Computed values

TASK gives Pb2SSe(110) (I41/amd) (6.4 Å film) an ionization energy of 4.06 eV. LDA gives BiF3(0001) (P-3c1) (3.6 Å film) an ionization energy of 8.66 eV.